First-principles data

Formula & Symmetry & Method & Result \\
\hline
Bi$_{2}$Ir & P2$_{1}$/c, no. 14 & r²SCAN+rVV10 & bulk modulus 108 GPa \\
CePN$_{3}$ & Cmcm, no. 63 & r²SCAN & mean electron mass 18.00 electron masses \\
Sn$_{2}$Te$_{2}$Se & R$\bar{3}$m, no. 166 & r²SCAN+rVV10 & wavelength (dip in reflectance) 520 nm; reflectance (dip in reflectance) 34 % \\
BaTe$_{3}$S$_{6}$ & Cmc2$_{1}$, no. 36 & r²SCAN+rVV10 & band centre from the valence band top (filled shells, S 3p) -3.05 eV \\